CuSbTeO6 [P-31c] | r2SCAN+U | mean Cu Bader volume 12.5 Å^3 | mean Sb Bader volume 9.3 Å^3 | mean Te Bader volume 8.9 Å^3 | mean O Bader volume 13.4 Å^3
Cu$_{8}$O$_{8}$(NO$_{3}$) [Fmm2, no. 42] | r2SCAN meta-GGA | mean Cu Bader volume 9.9 Å^3 | mean N Bader volume 5.7 Å^3 | mean O Bader volume 11.4 Å^3
TlAgCeBr$_{6}$ [P$\bar{3}$1c, no. 163] | r2SCAN+rVV10 | mean Tl Bader volume 31.6 Å^3 | mean Ag Bader volume 19.7 Å^3 | mean Ce Bader volume 19.0 Å^3 | mean Br Bader volume 39.3 Å^3
CuAsBrCl6 [P1] | r2SCAN+U+rVV10 | mean Cu Bader volume 12.4 Å^3 | mean As Bader volume 17.3 Å^3 | mean Br Bader volume 31.9 Å^3 | mean Cl Bader volume 29.8 Å^3
CMn2PY [#63] | r2SCAN meta-GGA | mean Y Bader volume 13.7 Å^3 | mean Mn Bader volume 11.3 Å^3 | mean C Bader volume 14.3 Å^3 | mean P Bader volume 19.4 Å^3
YRhInGa$_{4}$ [P4/mmm, no. 123] | r2SCAN meta-GGA | mean Y Bader volume 15.3 Å^3 | mean Rh Bader volume 20.0 Å^3 | mean In Bader volume 23.8 Å^3 | mean Ga Bader volume 18.3 Å^3
YAuSnTe$_{3}$ [P2$_{1}$/m, no. 11] | r2SCAN+rVV10 | mean Y Bader volume 15.8 Å^3 | mean Au Bader volume 25.1 Å^3 | mean Sn Bader volume 25.8 Å^3 | mean Te Bader volume 37.5 Å^3
CrSn2 [Fddd] | r2SCAN meta-GGA | mean Cr Bader volume 13.9 Å^3 | mean Sn Bader volume 25.4 Å^3
ZnMnN [R3m, no. 160] | r2SCAN meta-GGA | mean Zn Bader volume 14.7 Å^3 | mean Mn Bader volume 9.7 Å^3 | mean N Bader volume 11.0 Å^3
SrCu$_{4}$Ag [Cmmm, no. 65] | r2SCAN meta-GGA | mean Sr Bader volume 18.0 Å^3 | mean Cu Bader volume 15.3 Å^3 | mean Ag Bader volume 21.7 Å^3
Ba2GeO4 [P21/m] | r2SCAN meta-GGA | mean Ba Bader volume 24.6 Å^3 | mean Ge Bader volume 7.9 Å^3 | mean O Bader volume 17.3 Å^3
Nb$_{13}$Au$_{3}$ [Amm2, no. 38] | r2SCAN meta-GGA | mean Nb Bader volume 16.9 Å^3 | mean Au Bader volume 22.2 Å^3
Ba$_{6}$Bi$_{3}$O [Cmc2$_{1}$, no. 36] | r2SCAN+rVV10 | mean Ba Bader volume 36.2 Å^3 | mean Bi Bader volume 71.5 Å^3 | mean O Bader volume 22.0 Å^3
LaCuAsO [P4/nmm] | r2SCAN meta-GGA | mean La Bader volume 19.6 Å^3 | mean Cu Bader volume 13.9 Å^3 | mean As Bader volume 25.2 Å^3 | mean O Bader volume 13.3 Å^3
La$_{5}$CoAu$_{2}$ [Pbam, no. 55] | r2SCAN meta-GGA | mean La Bader volume 27.0 Å^3 | mean Co Bader volume 25.1 Å^3 | mean Au Bader volume 36.3 Å^3
TlCrAsO6 [C2] | r2SCAN meta-GGA | mean Tl Bader volume 15.5 Å^3 | mean Cr Bader volume 6.7 Å^3 | mean As Bader volume 5.8 Å^3 | mean O Bader volume 12.0 Å^3
CoMnIO$_{6}$ [P$\bar{3}$1c, no. 163] | r2SCAN+U | mean Co Bader volume 7.1 Å^3 | mean Mn Bader volume 10.1 Å^3 | mean I Bader volume 8.6 Å^3 | mean O Bader volume 12.2 Å^3
Rb$_{2}$PaI$_{4}$Br$_{2}$ [C2/m, no. 12] | r2SCAN+rVV10 | mean Rb Bader volume 31.6 Å^3 | mean Pa Bader volume 21.5 Å^3 | mean I Bader volume 52.2 Å^3 | mean Br Bader volume 41.1 Å^3
Ca3Ni6Pd2Pt [R-3m] | r2SCAN meta-GGA | mean Ca Bader volume 12.5 Å^3 | mean Ni Bader volume 15.0 Å^3 | mean Pd Bader volume 17.9 Å^3 | mean Pt Bader volume 23.1 Å^3
Y$_{8}$Si$_{3}$PTe$_{4}$ [R$\bar{3}$m, no. 166] | r2SCAN+rVV10 | mean Y Bader volume 16.4 Å^3 | mean Si Bader volume 35.0 Å^3 | mean P Bader volume 32.9 Å^3 | mean Te Bader volume 40.2 Å^3
TaPCl$_{10}$ [P$\bar{1}$, no. 2] | r2SCAN+rVV10 | mean Ta Bader volume 10.7 Å^3 | mean P Bader volume 5.8 Å^3 | mean Cl Bader volume 29.3 Å^3
Y$_{2}$Ir$_{5}$P$_{2}$ [P4/mmm, no. 123] | r2SCAN meta-GGA | mean Y Bader volume 12.7 Å^3 | mean Ir Bader volume 18.6 Å^3 | mean P Bader volume 13.4 Å^3
Hf$_{6}$MnAl$_{2}$ [P$\bar{6}$2m, no. 189] | r2SCAN meta-GGA | mean Hf Bader volume 18.4 Å^3 | mean Mn Bader volume 21.2 Å^3 | mean Al Bader volume 23.2 Å^3
C$_{12}$H$_{19}$N$_{5}$O$_{2}$ [P$\bar{1}$, no. 2] | r2SCAN+rVV10 | mean C Bader volume 7.6 Å^3 | mean H Bader volume 6.1 Å^3 | mean O Bader volume 14.6 Å^3 | mean N Bader volume 11.6 Å^3
Zr$_{2}$Pt$_{2}$InBi [I$\bar{4}$2d, no. 122] | r2SCAN meta-GGA | mean Zr Bader volume 15.4 Å^3 | mean Pt Bader volume 27.3 Å^3 | mean In Bader volume 21.4 Å^3 | mean Bi Bader volume 27.1 Å^3
La8MgAl7O24 [Pm-3m] | r2SCAN meta-GGA | mean La Bader volume 16.8 Å^3 | mean Mg Bader volume 4.0 Å^3 | mean Al Bader volume 3.0 Å^3 | mean O Bader volume 11.7 Å^3
Ni$_{7}$AlAs$_{2}$Te$_{2}$ [I4/mmm, no. 139] | r2SCAN meta-GGA | mean Ni Bader volume 12.8 Å^3 | mean Al Bader volume 5.5 Å^3 | mean As Bader volume 19.7 Å^3 | mean Te Bader volume 24.0 Å^3
Ag$_{3}$Bi$_{3}$SnSe$_{8}$ [R$\bar{3}$m, no. 166] | r2SCAN+rVV10 | mean Ag Bader volume 19.3 Å^3 | mean Bi Bader volume 23.9 Å^3 | mean Sn Bader volume 17.2 Å^3 | mean Se Bader volume 29.3 Å^3
Sc$_{4}$AgGa$_{2}$Al [R$\bar{3}$m, no. 166] | r2SCAN meta-GGA | mean Sc Bader volume 12.3 Å^3 | mean Ag Bader volume 25.9 Å^3 | mean Ga Bader volume 26.1 Å^3 | mean Al Bader volume 26.4 Å^3
SrYAuTe$_{3}$ [P2$_{1}$/m, no. 11] | r2SCAN+rVV10 | mean Sr Bader volume 20.3 Å^3 | mean Y Bader volume 16.0 Å^3 | mean Au Bader volume 24.5 Å^3 | mean Te Bader volume 41.4 Å^3
Ba2Yb(BO3)2Cl [P21/m] | r2SCAN meta-GGA | mean Ba Bader volume 24.7 Å^3 | mean Yb Bader volume 12.0 Å^3 | mean B Bader volume 1.7 Å^3 | mean O Bader volume 15.3 Å^3 | mean Cl Bader volume 32.4 Å^3
BaMg$_{6}$In$_{6}$ [Immm, no. 71] | r2SCAN meta-GGA | mean Ba Bader volume 28.6 Å^3 | mean Mg Bader volume 8.9 Å^3 | mean In Bader volume 40.6 Å^3